Simulation summary

At the r2SCAN+rVV10 level, the barium platinum nitride Ba8PtN2 (space group C2/m, monoclinic) shows a shear modulus of 3.7 GPa, a Young's modulus of 9.7 GPa, a Poisson ratio of 0.30, a density of 3.98 g/cm³, a hydrostatic bulk modulus of 7.6 GPa and a universal anisotropy index of 1.3.
According to r2SCAN meta-GGA, Ba2Ta6O21Se2 (space group C2/m, monoclinic) has a shear modulus of 55.1 GPa, a Young's modulus of 146 GPa, a Poisson ratio of 0.33, a density of 6.85 g/cm³, a hydrostatic bulk modulus of 138 GPa and a universal anisotropy index of 0.72.
At the r2SCAN meta-GGA level, intermetallic Sc3Mg3Pd2 (space group P-62m, hexagonal) shows a shear modulus of 23.0 GPa, a Young's modulus of 62.6 GPa, a Poisson ratio of 0.36, a density of 4.24 g/cm³, a hydrostatic bulk modulus of 73.4 GPa and a universal anisotropy index of 0.05.
When BaLa2S4 (Th3P4 type, I-43d) is measured, the density is 5.09 g/cm³ (X-ray density). At the r2SCAN+rVV10 level, the barium lanthanum sulfide BaLa2S4 (space group I-42d, tetragonal) shows a shear modulus of 34.9 GPa, a Young's modulus of 89.2 GPa, a Poisson ratio of 0.28, a density of 5.09 g/cm³, a hydrostatic bulk modulus of 66.4 GPa and a universal anisotropy index of 0.29.
According to r2SCAN meta-GGA, intermetallic Ca6MgZn5 (space group Cmmm, orthorhombic) has a shear modulus of 22.1 GPa, a Young's modulus of 54.6 GPa, a Poisson ratio of 0.23, a density of 3.22 g/cm³, a hydrostatic bulk modulus of 34.1 GPa and a universal anisotropy index of 0.88.
At the r2SCAN meta-GGA level, intermetallic ScZn4Al (space group C2/m, monoclinic) shows a shear modulus of 33.4 GPa, a Young's modulus of 89.0 GPa, a Poisson ratio of 0.33, a density of 5.83 g/cm³, a hydrostatic bulk modulus of 88.0 GPa and a universal anisotropy index of 7.5.
According to r2SCAN+rVV10, C5H16N2O11S2U (space group P-1, triclinic) has a shear modulus of 14.5 GPa, a Young's modulus of 37.8 GPa, a Poisson ratio of 0.31, a density of 2.99 g/cm³, a hydrostatic bulk modulus of 29.8 GPa and a universal anisotropy index of 1.5.
According to r2SCAN meta-GGA, Ti2NbZnN (space group P4/mmm) has a shear modulus of 73.2 GPa, a Young's modulus of 194 GPa, a Poisson ratio of 0.33, a density of 6.32 g/cm³, a hydrostatic bulk modulus of 186 GPa and a universal anisotropy index of 2.2.
Experimentally, TaP2 (C2/m) has a density of 8.41 g/cm³ (NbAs2 type). According to r2SCAN meta-GGA, the tantalum phosphide TaP2 (space group C2/m, monoclinic) has a shear modulus of 122 GPa, a Young's modulus of 297 GPa, a Poisson ratio of 0.21, a density of 8.44 g/cm³, a hydrostatic bulk modulus of 170 GPa and a universal anisotropy index of 0.27.
According to r2SCAN meta-GGA, intermetallic Y3Cu2Ga3 (space group Cmcm, orthorhombic) has a shear modulus of 49.0 GPa, a Young's modulus of 123 GPa, a Poisson ratio of 0.25, a density of 6.24 g/cm³, a hydrostatic bulk modulus of 82.2 GPa and a universal anisotropy index of 0.11.
According to r2SCAN meta-GGA, the calcium palladium silicide Ca3Pd4Si2 (space group C2/m, monoclinic) has a shear modulus of 26.4 GPa, a Young's modulus of 71.4 GPa, a Poisson ratio of 0.35, a density of 5.48 g/cm³, a hydrostatic bulk modulus of 77.1 GPa and a universal anisotropy index of 1.1.
At the r2SCAN meta-GGA level, the yttrium iron nickel germanide Y2FeNi3Ge4 (space group P-4m2, tetragonal) shows a shear modulus of 53.8 GPa, a Young's modulus of 141 GPa, a Poisson ratio of 0.31, a density of 7.27 g/cm³, a hydrostatic bulk modulus of 126 GPa and a universal anisotropy index of 0.30.
At the r2SCAN meta-GGA level, CuH4P2O6 (space group P21/c, monoclinic) shows a shear modulus of 16.5 GPa, a Young's modulus of 41.6 GPa, a Poisson ratio of 0.26, a density of 2.74 g/cm³, a hydrostatic bulk modulus of 25.1 GPa and a universal anisotropy index of 2.3.
According to r2SCAN meta-GGA, RbLi6(BO3)2F (space group Pnma) has a shear modulus of 29.6 GPa, a Young's modulus of 75.4 GPa, a Poisson ratio of 0.27, a density of 2.56 g/cm³, a hydrostatic bulk modulus of 53.4 GPa and a universal anisotropy index of 1.3.
At the r2SCAN meta-GGA level, SrInIrO6 (space group P-31c) shows a shear modulus of 34.9 GPa, a Young's modulus of 92.5 GPa, a Poisson ratio of 0.32, a density of 6.17 g/cm³, a hydrostatic bulk modulus of 75.3 GPa and a universal anisotropy index of 1.3.
At the r2SCAN meta-GGA level, V4CrFe (space group C2/m) shows a shear modulus of 88.1 GPa, a Young's modulus of 218 GPa, a Poisson ratio of 0.24, a density of 6.90 g/cm³, a hydrostatic bulk modulus of 137 GPa and a universal anisotropy index of 0.30.